Calculated properties

Within r²SCAN+U, AuCo2CuO4 [No. 166] is found to have a theoretical Eg (direct) of 1.72 eV.

C14H3F4 [No. 174] was studied in r²SCAN, where its cell volume per atom equals 9.9 Å³/atom.

Within r²SCAN, HMn2S [No. 63] is found to have a cell volume per atom of 14.1 Å³/atom.

a C2FeLa(111) slab [No. 38] was studied in r²SCAN, where its E_surf equals 1.24 J m-2.